Simulation summary

Crystal & Case & Method & Remark & Result \\
\hline
clean Si(001)-2x1, rebonded SB-stepped & reaction Ge2H6(g) → Ge2H5* + H* (dissociative adsorption) at two neighbouring rebonded atoms at a step's foot (bare Si and bare Si), 4.73 nm² surface cell & r2SCAN+rVV10 & a structure isn't fully relaxed; the steps were kept buckled, though a level form with spins is lower in some methods & change in zero-point energy from the separated reactants to the product 0.06 eV \\
Cl-terminated Si₀.₅Ge₀.₅(100)-(2×1) surface with one Cl per dimer atom & etch step (*Si)2(*SiCl)GeCl → the surface without it + GeCl2(g) (GeCl2 leaving, with its neighbour's Cl), initial first coordination shell of one Ge: Cl at 2.16 Å and Si at 2.40, 2.41, 2.46 Å, in-plane cell area 1.22 nm² & r2SCAN+rVV10 & for the first to leave a perfect terrace; one random arrangement of the alloy; other bonds change too & zero-point contribution to ΔE_rxn to the separated products -0.10 eV \\
α-cristobalite SiO₂(101) with 4.9 Q3 silanols (single Si-OH) per nm² & reaction O-Ru(EtCp)* + H2O + H2O → O-Ru(OH)* + EtCpH + H2O (co-reactant's ligand exchange; following O-H* + Ru(EtCp)(dmpd) → O-Ru(EtCp)* + Hdmpd; the grafted Ru is bonded to one O and one OH of the surface; dmpd = 2,4-dimethylpentadienyl), 1.63 nm² surface cell & r2SCAN+rVV10 & other bonds change too & zero-point vibrational energy (ZPVE) correction to the reaction energy between separated reactants and separated products 0.02 eV \\